Simulation summary

## Ag3AsSe4 (I-42m)
r²SCAN results
ρ_calc: 5.67 g cm⁻³
decomposition energy (negative if stable): 35 meV/atom
atomization energy per atom: 2.80 eV/atom

## hexagonal Sc2Ti3B2C4 (No. 194)
r²SCAN results
ρ_calc: 4.34 g cm⁻³
decomposition energy (negative if stable): 43 meV/atom
atomization energy per atom: 6.76 eV/atom
density of states at the Fermi level: 0.23 per eV per atom

## monoclinic AgInSi2O6 (No. 15)
r²SCAN results
ρ_calc: 5.21 g cm⁻³
decomposition energy (negative if stable): 17 meV/atom
atomization energy per atom: 5.46 eV/atom

## rhombohedral sodium tantalum carbide Na2Ta5C6 (No. 166)
r²SCAN results
ρ_calc: 9.92 g cm⁻³
atomization energy per atom: 7.09 eV/atom
density of states at the Fermi level: 0.293 per eV per atom

## tetragonal ordered Hf0.5Ti0.5O2 (No. 141)
r²SCAN results
ρ_calc: 6.62 g cm⁻³
decomposition energy (negative if stable): 108 meV/atom
atomization energy per atom: 7.19 eV/atom
expt.: Hf0.5Ti0.5O2 (Pbcn): density = 7.21 g/cm³

## monoclinic HfO2 (P21/c)
r2SCAN+rVV10 results
ρ_calc: 10.21 g cm⁻³
decomposition energy (negative if stable): -401 meV/atom
atomization energy per atom: 7.99 eV/atom
expt.: density = 10.108 g/cm³ (monoclinic, baddeleyite type, 298 K, X-ray density), cohesive energy = 7.81 eV per atom (monoclinic, atomization enthalpy at 298 K, thermochemical cycle)

## B2 rhodium aluminide
r²SCAN results
ρ_calc: 8.17 g cm⁻³
decomposition energy (negative if stable): -177 meV/atom
atomization energy per atom: 5.68 eV/atom
density of states at the Fermi level: 0.22 per eV per atom
expt.: density = 8.1 g/cm³ (X-ray)

## wurtzite-derived Zn3MoN4
r²SCAN results
ρ_calc: 5.96 g cm⁻³
decomposition energy (negative if stable): -128 meV/atom
atomization energy per atom: 3.99 eV/atom

## WCo2Zn (Fm-3m)
r²SCAN results
ρ_calc: 12.38 g cm⁻³
decomposition energy (negative if stable): 67 meV/atom
atomization energy per atom: 4.67 eV/atom
density of states at the Fermi level: 0.21 per eV per atom

## monoclinic vanadium(IV) oxide (No. 14)
r2SCAN+U results
ρ_calc: 4.64 g cm⁻³
decomposition energy (negative if stable): -9 meV/atom
expt.: density = 4.65 g/cm³

## monoclinic calcium yttrium thorium carbide CaY6ThC10 (No. 6)
r²SCAN results
ρ_calc: 5.19 g cm⁻³
decomposition energy (negative if stable): 32 meV/atom
atomization energy per atom: 6.46 eV/atom
density of states at the Fermi level: 0.32 per eV per atom

## orthorhombic hafnium tantalum gallium boride HfTaGaB3 (No. 63)
r²SCAN results
ρ_calc: 11.40 g cm⁻³
decomposition energy (negative if stable): 97 meV/atom
atomization energy per atom: 6.69 eV/atom
density of states at the Fermi level: 0.20 per eV per atom